Computed values

Within PBE0-D3(BJ)//ωB97X-D3(BJ), the gas-phase ion-pair formation e⁻ + dmap → (CH3)2NCH2C(O)CH3⁺ + H⁻ + e⁻ (parent molecule: 1-dimethylamino-2-propoxyl radical) (remark: not checked against measurements) is found to have a reaction threshold energy from thermochemistry at 0 K of 7.60 eV. an isolated pair of neutral F and Mo atoms (lowest electronic state found, relative to the separate atoms) was studied in scalar-relativistic Hartree-Fock (remark: not checked against measurements), where its E_int at R = 1.1 Å equals 30.31 eV, its E_int at R = 1.2 Å equals 18.55 eV, its E_int at R = 1.3 Å equals 10.62 eV, its E_int at R = 1.4 Å equals 4.953 eV, its E_int at R = 1.5 Å equals 1.330 eV and its E_int at R = 1.6 Å equals -0.859 eV. Within HSE06, Cr_i in m-HfO2 (remark: a lower state may be missing; less sure for a partly filled d or f shell; the host's gap may be too narrow; this method missed its lab check) is found to have a (4+/3+) level relative to the valence band maximum of 0.55 eV, a (4+/3+) level's depth below the conduction band minimum of 5.13 eV, a (3+/2+) level relative to the valence band maximum of 2.00 eV, a (3+/2+) level's depth below the conduction band minimum of 3.68 eV, a (2+/+) level relative to the valence band maximum of 3.87 eV and a (2+/+) level's depth below the conduction band minimum of 1.82 eV. the reaction Ir(MeCp)(chd)* → Ir(chd)* + (MeCp)* on Ir(211) (chd: 1,3-cyclohexadiene) was studied in r2SCAN+rVV10//rev-vdW-DF2 (remark: the same calculation in rev-vdW-DF2 missed its lab check), where its forward barrier Ea,fwd, referenced to the adsorbed reactant equals 0.87 eV and its TS energy vs. gas-phase reactant equals -4.71 eV.